First-principles data

compound; space group; system; theory; calculated widest DOS gap near the Fermi level EF [eV]; calculated HOMO-LUMO energy gap ΔEHL [eV]
Mo4 S3 Te5; Pm; As atom occupying a S lattice site (site 1 of 3), 1 in every 6 substituted; rev-vdW-DF2; 0.453; 0.000
titanium orthosilicate (TiSiO₄); Cmmm; -; DFT (PBEsol); 1.077; 1.077